First-principles data

hybrid DFT (HSE06) predicts that InGaAl2O6 (space group R3) (remark: doubtful: it includes the strain energy of another functional's geometry) has an energy of mixing from InAlO3 and GaAlO3 in the R32 structure of 4.421 meV/atom.